{"compound": "CaZrIr2", "space_group": "P4/mmm", "system": "(110) surface, 4.5 Å film", "method": "v2-sregTM", "density of states within about 0.2 eV of the Fermi level [states/eV per atom]": 0.591}
{"compound": "rhombohedral Ir₂Sc₄Si", "space_group": "R-3m", "method": "HSE", "density of states within about 0.2 eV of the Fermi level [states/eV per atom]": 0.399}